LDA gives TiO₂ (structure type: anatase) (film with +0.5% equibiaxial strain in the (001) plane, I41/amd symmetry, ideal anatase axes ordered a ≤ b, monodomain, cell fully clamped, 0 K) (remark: the same calculation in r2SCAN+rVV10 missed its lab check) an isotropic average of the static dielectric tensor of 48.6, a static out-of-plane permittivity of 27.3, an a-axis static dielectric constant of 59.3, a static dielectric tensor component εbb of 59.3 and a static εr along c of 27.3.
GGA-PBEsol gives o-Hf₀.₅Zr₀.₅O₂ (Pca2₁, polar) ((011) growth plane, -2% biaxial strain, disorder represented by a single quasi-random Hf₁₆Zr₁₆O₆₄ supercell) (remark: not checked against measurements) a mean static k value at fixed strain of 23.2, a clamped out-of-plane dielectric constant of the film (static) of 25.1, an ε∞ (mean) of 5.34, a static dielectric constant for E ∥ a (long axis), clamped cell of 19.9, a static relative permittivity εr along the b axis at constant strain of 25.8 and a polar-axis (c) static dielectric constant, strain-clamped of 23.8.
HSE predicts that vacancy-compensated P42/nmc HfO₂ with 6.25 cation% Sr and 3.12% of the O sites empty (dopants filling adjacent cation layers in sequence, layer normal along c of the polar phase) (Hf₃₀Sr₂O₆₂ supercell, zero stress) (remark: the same calculation in r2SCAN+rVV10 missed its lab check; the tetragonal cell is distorted, and is tetragonal only on average) has a mean static k value at fixed strain of 28.9, a lowest principal static dielectric constant at constant strain of 24.5, an intermediate principal component of the static permittivity tensor (clamped) of 27.7 and a largest eigenvalue of the static dielectric tensor at fixed strain of 34.5.
r2SCAN+rVV10 gives polar orthorhombic (Pca21) Hf0.25Zr0.75O2 (stress-free, one quasi-random Zr24Hf8O64 cell) a mean static k value at fixed strain of 23.9, a static dielectric constant for E ∥ a (long axis), clamped cell of 20.7, a static relative permittivity εr along the b axis at constant strain of 25.9 and a polar-axis (c) static dielectric constant, strain-clamped of 25.2.